Task: estimate the r2SCAN+rVV10 result for a surface Si atom (bonded to O and 2 C, and to O of the adsorbate; 1.7 Å below the adsorbate-free surface's top heavy atom) beside reacted atomic O (turned into CH3O (with CH3 from the slab, on Si)) on amorphous SiO2 bearing 2.1 trimethylsiloxy (OSiMe3) groups and 2.1 OH per nm² (coverage 0.69 × 10¹⁴ cm⁻²) (remark: one small patch, and a learned potential made the glass; the surface is metastable, as it has a lower form; other products may be lower).
Answer: d(Si–O) 1.65 Å, min. Si-C bond distance 1.85 Å, max. Si-C bond distance 1.86 Å and substrate–adsorbate bond distance d(Si–O) 1.64 Å